First-principles data

Task: estimate the LAK result for MnCoNi6 [P4/mmm] (+1.6% biaxial strain in the (001) plane) (remark: doubtful: it includes the strain energy of another functional's geometry).
Answer: E(ε) − E(0) -10.55 meV atom⁻¹

Q: What does PET-OMat-S+D3(BJ) (machine-learned potential) give for InGaAl2N4 [P-42m, #111] (+6.75% shear, axes [110] and [001])?
A: The E(ε) − E(0) is 22.50 meV atom⁻¹ and the shear stress τ is 8.941 GPa.